First-principles data

r²SCAN+rVV10 gives reconstructed hydroxylated hexagonal La2O3(0001) with OH groups after adsorption of 3.3 HF/nm² (lateral cell area of 1.20 nm²) (remark: a rebuilt layer, which a real surface needn't reach) a highest occupied energy level in the top half of the slab with respect to vacuum of -5.13 eV and a vacuum-referenced CBM projected on the upper half of the slab of -0.97 eV.

LAK on r²SCAN geometries predicts that an O atom (bonded to 1 In, 1 Ga and 1 Zn; to 2 In, 1 Ga and 1 Zn without the defect; 1.56 Å from the defect) at interstitial H (charge +1; as a hydroxyl; nearest metals Zn at 2.4 Å, In at 2.6 Å, In at 2.7 Å, Zn at 2.8 Å and Ga at 2.9 Å) in a-In–Ga–Zn–O with cation ratio In:Ga:Zn = 2:2:1 (remark: such values missed their lab check; a learned potential made the glass) has a NQCC C_Q for ¹⁷O of -3.97 MHz.

PBEsol on HSE06 geometries predicts that a gallium–gallium defect pair (Ga_Si–Ga_Si) in diamond cubic Si (charge -1, spin 1/2, about D3d symmetry, nucleus: Si with 4 Si at 2.34 to 2.36 Å, 3.88 Å from the atom with the most spin, mean of 12 alike) has a net spin within the atom's Voronoi cell of 0.002 electrons.

r²SCAN-D4//ωB97X-D3(BJ) predicts that the gas-phase dissociative ionization e⁻ + Si(nPr)(OMe)3 → Si(nPr)(OMe)2⁺ + OCH3 + 2 e⁻ (remark: not checked against measurements) has a thermochemical threshold at 0 K of 10.76 eV.

rev-vdW-DF2 predicts that an adlayer of AlCl on Cu(111) (0.9 nm² cell) (remark: not checked against measurements; at best metastable in rev-vdW-DF2) has a ΔE_ads per adsorbate (mean, 8.9 nm^-2, negative = exothermic) of -2.31 eV.

CCSD(T)//ωB97X-D3(BJ) predicts that the gas-phase dissociative electron attachment e⁻ + GaMe3(OH2) → GaMe2(OH2)⁻ (as loosely held pieces) + CH3 (remark: not checked against measurements) has a thermochemical threshold at 0 K of 2.17 eV.

r²SCAN+rVV10 predicts that the reaction C(CH3)3* → H* + CH2C(CH3)2(g) (β-hydride elimination; the group's β H atom goes to a surface Ge atom that is two bonds from its site) at the two atoms of one dimer (Ge-C(CH3)3 and Ge-H) on otherwise clean Si(001)-2×1, with its top layer of Ge (2.36 nm² cell) has a R(H-Ge) in the transition-state geometry, new bond of 1.62 Å, a d(C–H) at the TS (bond cleaved) of 1.88 Å, a TS bond length of the shorter of the two Ge–C bonds that are cleaved of 2.34 Å, a TS bond length of the longer of the two Ge–C bonds that are cleaved of 3.06 Å and a lower bound on the TS imaginary frequency of 579 cm⁻¹.

HSE06 + transition-state theory with r²SCAN prefactors gives H_i in amorphous InGaZnO4 with a low mass density of 5.53 g/cm³ (structure 2, 168 atoms per cell) (remark: a learned potential made the glass; the activation energy is too high, to judge by measurements) an Arrhenius Ea of defect diffusivity D, charge +1, 100–400 °C of 1.36 eV and a log10 of the frequency factor D0 for diffusion in cm²/s, charge +1, 100–400 °C of -1.1.

r²SCAN predicts that a sulfur–fluorine defect pair (S_O–F_i) in α-quartz SiO2 (No. 154) (net charge -1 e) has an O Bader charge (one atom, 4.3 Å from the defect center) of -1.61 e, a Si Bader charge (one atom, 4.6 Å from the defect center) of 3.24 e and an O Bader charge (one atom, 4.8 Å from the defect center) of -1.62 e.

PBE0-D3(BJ)//ωB97X-D3(BJ) predicts that the dissociation of an isolated SnF2Br2 molecule into SnF2Br and Br⁻ upon capture of a free electron (remark: not checked against measurements) has a thermochemical threshold at 0 K of -0.28 eV.

LAK on r²SCAN geometries gives an O atom (bonded to 4 Zn; 2.58 Å from the defect) at an O vacancy (charge +2; the missing O was bonded to 1 In and 3 Zn; nearest metals In at 2.0 Å, Zn at 2.4 Å, Zn at 2.4 Å, Zn at 2.5 Å and Zn at 3.1 Å) in a-In–Ga–Zn–O with cation ratio In:Ga:Zn = 1:1:4 (remark: such values missed their lab check; a learned potential made the glass; the sign means little, as η is near 1) a NQCC C_Q for ¹⁷O of -2.56 MHz.

rev-vdW-DF2//r²SCAN+rVV10 predicts that the reaction O-H* + InMe3 → O-InMe2* + CH4 (first ligand exchange) on hydroxylated monoclinic ZrO2(-111), with 4.5 bridging OH per nm² (periodic cell with a 1.33 nm² cross section) (remark: not checked against measurements; includes a rearrangement of the surface) has an energy change on reactant adsorption (adsorbed minus separated) of -1.07 eV.

harmonic transition-state theory on rev-vdW-DF2 gives CCHC(C)O(ads) → CCHCO(ads) + C(ads) on Ru(10-15) (remark: this method missed its lab check on barriers) a log10 of the rate constant of the forward reaction in s⁻¹ at 200 °C of -0.3, a log10 of the rate constant of the forward reaction in s⁻¹ at 300 °C of 2.0, a log10 of the rate constant of the forward reaction in s⁻¹ at 400 °C of 3.7 and a log10 of the reverse rate constant in s⁻¹ at 300 °C, per site at unit coverages of 3.0.

PBEsol (partly with r²SCAN force constants) + T-matrix and Boltzmann transport predicts that a platinum-on-silicon substitution (Pt_Si) in 3C-SiC (No. 216) (+2 charge state, 1 × 10²⁰ defects per cm³, excluding phonon scattering by free carriers) (remark: the same calculation in r2SCAN missed its lab check on dopants that give free carriers; the defect's scattering is probably a little low; from a small supercell, whose images affect the defect strongly) has a lattice thermal conductivity κL at 300 K including only the force-constant perturbation of the defect of 316 W/mK.

r²SCAN+rVV10//rev-vdW-DF2 predicts that the dissociation of adsorbed BH2N(CH3)2 into adsorbed BHN(CH3)2 and H on W(110) (remark: not checked against measurements) has a reaction energy with each species adsorbed separately of -0.11 eV.

GGA-PBEsol predicts that Al vacancy in Al3Nb (I4/mmm) (D022 structure) (remark: the same calculation in r2SCAN missed its lab check on diffusion in compounds) has a migration barrier in the basal plane of 0.89 eV, an activation enthalpy of diffusion perpendicular to c, ΔHf + ΔHm, at stoichiometry and 300 °C of 2.88 eV, an Em (⊥ c) from the lowest metastable minimum on the path of 0.51 eV, a migration energy Em (∥ c) of 1.21 eV and an activation enthalpy for diffusion parallel to c, ΔHf + ΔHm, at stoichiometry and 300 °C of 3.20 eV.